Simulation summary

crystal	case	functional	remark	result
(101) face of alpha-cristobalite SiO2 with 2.4 O-bound trimethylsilyl groups and 2.4 OH groups per square nanometre	surface Si atom (bonded to O and 2 C, and to F of the adsorbate; 1.5 Å below the adsorbate-free surface's top heavy atom) beside reacted XeF2 (split into Xe (with no bond to the surface), F (on Si) and CH3F (with CH3 from the slab, with no bond to the surface)), θ = 0.61 nm⁻²	r2SCAN+rVV10	one of several forms of this termination; other products may be lower	internuclear distance of the silicon-oxygen bond 1.65 Å; internuclear distance of the silicon-carbon bond 1.85 Å; silicon–fluorine bond distance to the adsorbate 1.60 Å
amorphous InGaZnO4	O atom (of a hydroxyl; neighbours Zn at 1.97 Å (which has 4 O), Zn at 2.05 Å (5 O); H at 0.965 Å; 0.96 Å from the defect) at interstitial H (charge -1; as a hydroxyl; nearest metals Zn at 2.3 Å, Zn at 2.5 Å, Ga at 2.6 Å, Zn at 2.6 Å and Ga at 2.7 Å)	LAK ΔSCF on r2SCAN geometries	a learned potential made the glass; metals trap two of the electrons, and in HSE06 such forms are almost never as stable as charge +1; without the cell's charged background, about 0.2 eV higher per unit of positive charge	O 1s core-level binding energy shift relative to the O average in the defect-free film 0.46 eV